compound, space group, theory, result, experiment
orthorhombic PbIn2O5, "Cmcm, No. 63", r2SCAN meta-GGA, crystal density 7.17 g/cc; energy relative to competing phases 43 meV/atom; cohesive energy (E_coh) 4.18 eV atom⁻¹, -
trigonal CuTi6N3S6, "P-31m, No. 162", r2SCAN meta-GGA, crystal density 4.24 g/cc; energy relative to competing phases 110 meV/atom; cohesive energy (E_coh) 5.50 eV atom⁻¹; DOS at the Fermi level 0.32 per eV per atom, -
monoclinic Cs3Ta2As4O12Cl, "P21/c, No. 14", r2SCAN meta-GGA, crystal density 4.79 g/cc; energy relative to competing phases 44 meV/atom; cohesive energy (E_coh) 5.01 eV atom⁻¹, -
Ag2CdGeTe4, I-4, r²SCAN+rVV10, crystal density 5.97 g/cc; energy relative to competing phases 6 meV/atom; cohesive energy (E_coh) 2.89 eV atom⁻¹, -
tetragonal BaO6, "P41212, No. 92", r2SCAN meta-GGA, crystal density 2.31 g/cc; energy relative to competing phases 177 meV/atom; cohesive energy (E_coh) 3.46 eV atom⁻¹, -
tetragonal Sr12Fe14O33, "I-4, No. 82", r²SCAN+U, crystal density 3.79 g/cc; energy relative to competing phases 55 meV/atom, -
trigonal Pt2B, "P-3m1, No. 164", vdW-DF-cx, crystal density 16.99 g/cc; energy relative to competing phases 91 meV/atom; DOS at the Fermi level 0.32 per eV per atom, -
monoclinic Ag2MgSnO4, "C2/c, No. 15", r²SCAN+rVV10, crystal density 6.65 g/cc; energy relative to competing phases -39 meV/atom; cohesive energy (E_coh) 4.46 eV atom⁻¹, -
rhombohedral Rb4MgBr6, "R-3c, No. 167", r²SCAN+rVV10, crystal density 3.66 g/cc; energy relative to competing phases -9 meV/atom; cohesive energy (E_coh) 3.21 eV atom⁻¹, -
Tl2TaF7, P21/c, r2SCAN meta-GGA, crystal density 6.81 g/cc; energy relative to competing phases -10 meV/atom; cohesive energy (E_coh) 4.80 eV atom⁻¹, -
tetragonal AlTiO3F, "P42/m, No. 84", r2SCAN meta-GGA, crystal density 3.97 g/cc; energy relative to competing phases 58 meV/atom; cohesive energy (E_coh) 6.33 eV atom⁻¹, -
hexagonal SnSi7, "P63mc, No. 186", r²SCAN+rVV10, crystal density 3.03 g/cc; energy relative to competing phases 74 meV/atom; cohesive energy (E_coh) 4.57 eV atom⁻¹, -
orthorhombic Rb2Si2O5, "Ibam, No. 72", r2SCAN meta-GGA, crystal density 3.23 g/cc; energy relative to competing phases 58 meV/atom; cohesive energy (E_coh) 5.45 eV atom⁻¹, Rb2Si2O5 (amorphous): density 3.275 g/cm³
chalcopyrite InGaSb2, -, r2SCAN meta-GGA, crystal density 5.58 g/cc; energy relative to competing phases 7 meV/atom; cohesive energy (E_coh) 2.82 eV atom⁻¹, -
orthorhombic RbB3O5, "P212121, No. 19", r2SCAN meta-GGA, crystal density 2.92 g/cc; cohesive energy (E_coh) 6.31 eV atom⁻¹, -
tetragonal Pt2TiO6, "P42/mnm, No. 136", r2SCAN meta-GGA, crystal density 9.17 g/cc; energy relative to competing phases 8 meV/atom; cohesive energy (E_coh) 5.19 eV atom⁻¹, -
triclinic Mg12C15H16I8Br16, "P1, No. 1", r2SCAN meta-GGA, crystal density 3.44 g/cc; energy relative to competing phases 34 meV/atom; cohesive energy (E_coh) 3.91 eV atom⁻¹, -
tetragonal CoIr6Al, "P4/mmm, No. 123", r2SCAN meta-GGA, crystal density 18.64 g/cc; energy relative to competing phases 84 meV/atom; cohesive energy (E_coh) 6.56 eV atom⁻¹; DOS at the Fermi level 0.85 per eV per atom, -
ScWN3, R3c, r2SCAN meta-GGA, crystal density 7.79 g/cc; energy relative to competing phases 50 meV/atom; cohesive energy (E_coh) 6.37 eV atom⁻¹, -
tetragonal ThHfO4, "P-4m2, No. 115", r2SCAN meta-GGA, crystal density 10.35 g/cc; energy relative to competing phases 164 meV/atom; cohesive energy (E_coh) 7.78 eV atom⁻¹, -
orthorhombic YNiGe, "Pnma, No. 62", r2SCAN meta-GGA, crystal density 6.92 g/cc; energy relative to competing phases -35 meV/atom; cohesive energy (E_coh) 5.05 eV atom⁻¹; DOS at the Fermi level 0.54 per eV per atom, -
Ba2DySbO6, Fm-3m, r2SCAN meta-GGA, crystal density 7.25 g/cc; energy relative to competing phases -111 meV/atom, density 7.259 g/cm³ (cubic)
RhBO3, Pnma, r2SCAN meta-GGA, crystal density 5.75 g/cc; energy relative to competing phases 75 meV/atom; cohesive energy (E_coh) 5.71 eV atom⁻¹, -
monoclinic Ta3Te2, "C2/m, No. 12", r²SCAN+rVV10, crystal density 11.00 g/cc; energy relative to competing phases 55 meV/atom; cohesive energy (E_coh) 6.26 eV atom⁻¹; DOS at the Fermi level 0.46 per eV per atom, -